{"formula": "product complex of the gas-phase ligand exchange Sb(N(CH3)2)3 + Si2H6 → SbH(N(CH3)2)2 + CH3N(CH3)SiH2SiH3", "case": "singlet state", "xc": "ωB97X-D3(BJ)", "separation of the silicon and nitrogen atoms between which the reaction forms a bond [angstrom]": 1.75, "MBO(Si–N) for the bond formed during the reaction": 0.98}